DFT results

| crystal | symmetry | system | method | remark | ΔE_sub [eV] |
|---|---|---|---|---|---|
| Zr4CN3 | P-1, no. 2 | point defect B_C, 1 in 4 | DFT-HSE06 | doubtful: it includes the strain energy of another functional's geometry | 0.9 |
| Nb3S4 | P63/m, no. 176 | point defect La_Nb, 1 in 12 | r²SCAN-L | doubtful: it includes the strain energy of another functional's geometry | -0.7 |
| AsO2 | - | point defect P_O (site 1 of 3) in a sheet, 1 in 16 | MACE-MPA-0 (machine-learned potential) | - | 3.6 |
| ScAl2CNO | R-3m, no. 166 | point defect Ti_Sc (next to 6 C), 1 in 6 | DFT-HSE06 | doubtful: it includes the strain energy of another functional's geometry | 0.8 |
| anatase TiO2 | I41/amd, no. 141 | point defect Mg_Ti, 1 in 10 | DFT-PBEsol | - | 6.3 |
| Sr3SiCl2 | C2/m, no. 12 | point defect Se_Cl, 1 in 10 | PET-OMAD-S (machine-learned potential) | - | 0.1 |
| HgZn3Se2Te2 | P3m1, no. 156 | point defect Sb_Se (next to 4 Zn), 1 in 8 | r²SCAN+rVV10 | - | 1.9 |
| Ga2AlN2As | P3m1, no. 156 | point defect Si_Al (3-fold site), 1 in 6 | r²SCAN+D4 | - | 3.2 |
| Li2MgIr | P-43m | Ca substituting for Mg (next to 4 Ir, 4 Li and 6 Mg), 1 in 8 | DFT-HSE06 | - | 0.6 |
| LiNb3O8 | Cm | Pb substituting for Li, 1 in 4 | r²SCAN+rVV10 | doubtful: it includes the strain energy of another functional's geometry | 3.2 |
| Ti10Ge3Si3 | P-62m, no. 189 | point defect Ga_Si, 1 in 6 | DFT-PBEsol | - | 0.9 |
| BiBO3 | P21/c | As substituting for Bi, 1 in 8 | MACE-MPA-0 (machine-learned potential) | - | 1.0 |
| Nb2Cr3Al | R-3m | Sn substituting for Al, 1 in 4 | DFT (LDA) | doubtful: it includes the strain energy of another functional's geometry | 1.2 |
| Ni8N | Fm-3m, no. 225 | point defect Fe_Ni (13-fold site), 1 in 32 | DFT-PBEsol | - | -0.3 |
| Y4Ge7 | P21 | Sb substituting for Ge (site 2 of 7), 1 in 28 | BEEF-vdW | doubtful: it includes the strain energy of another functional's geometry | 0.3 |
| geikielite (MgTiO3) | - | point defect Cu_Ti, 1 in 14 | DFT-r2SCAN | - | 10.2 |
| Cd2ZnO3 | Imm2, no. 44 | point defect Sb_Cd, 1 in 10 | DFT-HSE06 | - | 1.1 |
| P4N3Cl11 | R3 | C substituting for N, 1 in 6 | DFT-r2SCAN | - | 3.5 |
| In2SeS | P63mc, no. 186 | point defect Sn_In (site 1 of 4), 1 in 24 | BEEF-vdW | doubtful: it includes the strain energy of another functional's geometry | 1.0 |
| Ga3PSb2 | R3, no. 146 | point defect In_Ga (site 3 of 4), 1 in 24 | r²SCAN+D3(BJ) | - | 0.4 |
| stannite-type Cu2HgSnTe4 | - | point defect In_Cu, 1 in 8 | DFT-r2SCAN | - | 0.5 |
| sulvanite-type Cu3TaTe4 | - | point defect Bi_Te, 1 in 16 | PET-MAD-S 1.6 (machine-learned potential) | - | 1.5 |
| ScTl2SbTe4 | P2/m, no. 10 | point defect Hg_Tl (site 1 of 2), 1 in 8 | PET-MAD-S 1.6 (machine-learned potential) | - | 0.7 |
| HfTi9Ge6 | P312, no. 149 | point defect As_Ge, 1 in 12 | AM05 | doubtful: it includes the strain energy of another functional's geometry | -0.6 |